Simulation summary

| compound | space group | case | theory | remark | result |
|---|---|---|---|---|---|
| Y3CuZnAg | I4/mmm | - | HSEsol | - | cell volume per atom 22.1 A^3/atom |
| VZn$_3$Ga$_3$ | R$\bar{3}$m, #166 | - | PET-MAD-S 1.6 (machine-learned potential) | - | elastic stiffness coefficient c$_{44}$ 41.89 GPa; Poisson's ratio from the Hill-averaged bulk and shear moduli 0.266; v$_L$ (polycrystal) 4.815 km/s; transverse acoustic velocity v$_T$ in polycrystalline form 2.719 km/s; θ$_D$^el 360.4 K |
| PbMn2Cl6 | P-31m | (11-20) surface, 9.7 Å film | PBEsol | - | net magnetic moment μ 1.11 μB/atom |
| zinc blende MgSe | F$\bar{4}$3m, #216 | Rh replacing Mg, x_Rh = 12.5% | HSE06 | - | a 5.940 angstrom; average distance from the dopant site to its 4 nearest neighbors 2.547 angstrom; change in average atomic volume -0.684 % |
| BiNO$_4$ | Aem2, #39 | 2D form, 1 monolayer | HSE06+D3 | - | computed smallest direct gap 4.508 eV |
| ScPt$_4$Al$_3$ | R$\bar{3}$m, #166 | neutral Sc vacancy, 32-atom simulation cell | r2SCAN+SOC | - | electronic density of states near the Fermi level (within about 0.4 eV) 0.335 states/eV per atom |
| hexagonal YH$_3$O$_3$ | - | - | HSE06 | - | computed largest gap near E$_F$ 5.488 eV; computed gap between the highest occupied and lowest unoccupied levels 5.488 eV |
| ordered Hf$_{0.5}$Ti$_{0.5}$GeO$_4$ | Imm2, #44 | - | PBEsol | - | incompressibility 228 GPa |
| SrS3 | Aea2 | (100) surface, 16.9 Å film | r2SCAN | - | ionization potential (IP) 4.61 eV |
| Sc$_3$Zr$_2$Co$_2$ | C2/m, #12 | - | SevenNet-l3i5 (machine-learned potential) | - | incompressibility 70 GPa |
| GaB$_2$P$_3$(100) | Imm2, #44 | t$_{film}$ = 6.7 Å | HSE06 | - | conduction band minimum below the vacuum level 4.65 eV |
| SrMg$_4$Zn | Pmma, #51 | neutral Sr antisite on the Mg site (next to 8 Mg, 2 Sr and 2 Zn), 24-atom cell, μ$_i$ = μ$_i$(pure element) | r2SCAN | - | E$_{form}$ 0.69 eV |
| Pd$_5$CuSn$_2$ | Pbam, #55 | - | r2SCAN+SOC | - | electronic density of states near the Fermi level (within about 0.4 eV) 0.355 states/eV per atom |
| AgGaOS(001) | P2$_1$/c, #14 | t$_{film}$ = 5.8 Å | HSE06 | - | computed smallest direct gap 3.248 eV |
| NbVSi | Pnma, #62 | - | r2SCAN | - | formation energy from the elements -0.71 eV/atom |
| MgYbGa$_4$(11$\bar{2}$0) | P$\bar{6}$m2, #187 | t$_{film}$ = 8.7 Å | HSE12s | - | computed band gap 0.00 eV |
| Sc$_2$Fe$_3$Si | P6$_3$/mmc, #194 | - | r2SCAN+rVV10 | - | electronic density of states near the Fermi level (within about 0.4 eV) 0.721 states/eV per atom; spin polarisation in the vicinity of the Fermi level -35.29 %; largest local spin magnetic moment μ$_{spin}$ 2.311 μ_B |
| TiS2 | I41/amd | Ru substituting for Ti, 1 in 8 | r2SCAN | - | a 6.904 angstrom; c lattice constant 9.715 angstrom; average distance from the dopant site to its 6 nearest neighbors 2.404 angstrom; change in average atomic volume -1.823 % |
| CoPt$_5$ | P$\bar{6}$2m, #189 | - | HSE06 | - | computed band gap 0.00 eV |
| C38-type MnAlGe | - | Li replacing Al, 1/8 substitution | r2SCAN+rVV10 | - | electronic density of states near the Fermi level (within about 0.4 eV) 0.339 states/eV per atom; spin polarisation in the vicinity of the Fermi level 10.75 %; cell spin magnetic moment 17.46 μ_B; largest local spin magnetic moment μ$_{spin}$ 2.471 μ_B |
| InGa$_6$P$_3$As$_4$ | R3m, #160 | Ge replacing Ga (site 1 of 6), 1/18 substitution | r2SCAN | doubtful | cell spin magnetic moment 0.375 μ_B; largest local spin magnetic moment μ$_{spin}$ 0.059 μ_B |
| RuIrCuAl | P4mm | (110) surface, 8.1 Å film | MACE-MPA-0 (machine-learned potential) | - | surface energy 1.97 J m⁻² |
| Ba$_2$TbSbO$_6$ | Fm$\bar{3}$m, #225 | - | PBEsol | - | largest local spin magnetic moment μ$_{spin}$ 5.787 μ_B |
| GaAl$_2$B$_3$N$_6$ | Pm, #6 | neutral Ga antisite on the Al site (site 2 of 2), 24-atom cell, μ$_i$ = μ$_i$(pure element) | r2SCAN | - | E$_{form}$ 2.04 eV |
| Ca$_2$MgAu$_4$Ga$_3$ | P$\bar{4}$m2, #115 | neutral Au vacancy (site 3 of 3), 30-atom cell, μ$_i$ = μ$_i$(pure element) | HSE06 | doubtful: it includes the strain energy of another functional's geometry | E$_{form}$ 1.52 eV |
| Sc$_2$Ni$_3$SnGe | Pm, #6 | - | r2SCAN | - | electronic density of states near the Fermi level (within about 0.4 eV) 0.620 states/eV per atom; mixing energy relative to Sc$_2$Ni$_3$Sn$_2$ and Sc$_2$Ni$_3$Ge$_2$ in the R3m structure 12.97 meV/atom |
| AmOCl | P4/nmm | (101) surface, 6.8 Å film | HSE06 | doubtful: it includes the strain energy of another functional's geometry | surface energy 0.82 J m⁻² |
| AuAsTe | Cm | - | PBEsol | - | formation energy from the elements -0.03 eV/atom |
| Mo$_3$S$_2$Se$_4$ | - | As replacing S (site 2 of 2) in a sheet, x_As = 25% | r2SCAN | - | geometric thickness (center to center of the outermost atoms) 3.368 angstrom; average distance from the dopant site to its 3 nearest neighbors 2.531 angstrom; change in the in-plane area per atom 1.567 % |
| Ag$_3$CuAl$_2$ | - | (110) surface slab, about 9 Å thick, orientation given in the ordered crystal's axes, with iridium in place of the outermost silver | PBEsol | - | E$_{vac}$ − E$_F$ 4.72 eV |
| V3P | I-4 | - | r2SCAN | - | a 9.306 angstrom; c lattice constant 4.703 angstrom; ρ$_{calc}$ 5.995 g/cm^3; average nearest-neighbour interatomic distance 2.350 angstrom; separation of the closest pair of atoms 2.307 angstrom |
| ordered MoS$_{0.5}$Se$_{1.5}$ | - | 2D form | GFN1-xTB (tight binding) | - | computed largest gap near E$_F$ 1.283 eV; computed gap between the highest occupied and lowest unoccupied levels 1.283 eV |